Calculated properties

Co$_2$O$_3$ (Pbca, orthorhombic) (300 K) was studied in r2SCAN+U, where its single-grain lattice thermal conductivity κ$_l$ (a axis, 100 nm grain) equals 30 W m-1 K-1, its grain-interior phonon thermal conductivity parallel to b at 100 nm grain size equals 29 W m-1 K-1 and its intragrain lattice thermal conductivity along c for a grain size of 100 nm equals 18 W m-1 K-1. Within HSE06 + spin-orbit coupling, electrons in CaMgGe2O6 (C2/c) is found to have a S at carrier concentration 1e+18 cm⁻³ and T = 300 K of -378 uV/K, a S at carrier concentration 1e+19 cm⁻³ and T = 300 K of -189 uV/K and a S at carrier concentration 1e+20 cm⁻³ and T = 300 K of -57 uV/K. Within r2SCAN, CaNiGa$_2$ (Cmcm, orthorhombic) is found to have a percent expansion of the a axis for 1% volume expansion of 0.15, a Δb/b (%) per 1% ΔV/V of 0.58 and a percentage change in lattice constant c for a volume change of 1% of 0.27. Within r2SCAN, Y2AlSi2 (Immm) is found to have a ρ$_a$(300 K) of 31 μΩ cm, a 300 K resistivity in the b direction of 17 μΩ cm and a resistivity ρ$_c$ at room temperature of 41 μΩ cm.